DFT results

Task: estimate the r2SCAN result for Fe₁₀CoNi (P1̄).
Answer: formation energy -0.08 eV per atom

Q: What does PBEsol give for CdGePAs (I2₁2₁2₁)?
A: The formation energy is -0.06 eV per atom.

Task: estimate the PET-OMAD-S (machine-learned potential) result for ZrNbGa (I4/mmm).
Answer: formation energy -0.45 eV per atom

Q: What does LDA give for Li₂CdSiS₂Te₂ (C2) (remark: doubtful: it includes the strain energy of another functional's geometry)?
A: The formation energy is -0.76 eV per atom.